DFT results

| crystal | system | theory | remark | result |
|---|---|---|---|---|
| cubic scandium oxide | pair made of a substitutional Al impurity at the Sc site and a Sc vacancy defect, in the lowest form on its migration path | HSE06 | a rival form or path lies close; the pair may not be bound; not checked against measurements | lowest principal value of the force dipole tensor at defect charge q = -3, Fermi level at the top of the valence band (positive when it dilates the crystal) 1.0 eV; intermediate principal component of the defect elastic dipole in charge state -3, Fermi energy at the valence-band maximum, positive for a defect that expands the host 2.2 eV; largest elastic dipole eigenvalue at charge -3, Fermi energy at the valence-band maximum (positive if the lattice expands) 7.1 eV |
| La_Ru in a-Ru50Zr50 | mean over sites | r2SCAN | not checked against measurements; a learned potential made the glass | E_sub with μ_La and μ_Ru set to the bulk elements 1.89 eV |
| 2H-molybdenum ditelluride | substitutional Ga impurity at the Mo site | DD-RSH-CAM | this charge state isn't settled | nearest-neighbor Ga-Te distance (charge state -2) 2.74 angstrom; Ga displacement from the ideal lattice site, charge state -2 0.12 angstrom |
| a-InGaZnO4 with 6.9 surface OH sites per nm² | band of the bend of OH bonded to Ga and In (one mode per cell) at the reacting site before the step O-H* + TiCl4 → O-TiCl3* + HCl, 1.2 nm² cell | PBEsol | not checked against measurements; one small patch, and a learned potential made the glass | per-cell infrared absorption intensity for light polarized normal to the surface 6.8 km/mol |